Ti$_{3}$NbCo$_{8}$ (R3m), +1.5% biaxial strain in the (11-20) plane | GGA-PBEsol (remark: doubtful) | mean distance to the nearest neighbour 2.448 Å | shortest distance from Nb to its first shell of neighbours 2.703 Å
ordered Hf$_{0.75}$Ti$_{0.25}$O$_{2}$ (P$\bar{4}$3m) | MACE-MPA-0+D3(BJ) (machine-learned potential) | longitudinal speed of sound in a polycrystal 5.530 km/s | transverse speed of sound in a polycrystal 2.022 km/s | elastic Debye temperature 310.1 K
BaAl$_{2}$HfO$_{6}$ (P4/mmm) | CHGNet 0.3.0 (machine-learned potential) | volume 10.7 Å³ per atom
ordered In$_{0.75}$Ga$_{0.25}$Se$_{0.5}$S$_{0.5}$ (R3m), +3% biaxial strain in the (0001) plane | PBE+D3(BJ) | calculated smallest direct gap 0.486 eV